* TiHfC2 [P63mc, hexagonal]: GGA-PBE volume 13.0 Å³/atom
* Sr2TiNbO6 [P4/mmm, tetragonal], biaxial ε∥ = -2%, (001) plane: MACE-MPA-0 (machine-learned potential) volume 12.6 Å³/atom
* KScTi2O6 [I-42m, tetragonal]: GGA-PBE energy of formation -2.85 eV/atom
* Cd5Zn3Se8 [Cm]: MACE-MPA-0+D3(BJ) (machine-learned potential) shear modulus (Hill average) 15.25 GPa, Young's modulus (Hill average) 41.57 GPa, Poisson's ratio (Hill average) 0.363, longitudinal speed of sound in a polycrystal 3.602 km/s, transverse speed of sound in a polycrystal 1.671 km/s, elastic Debye temperature 188.2 K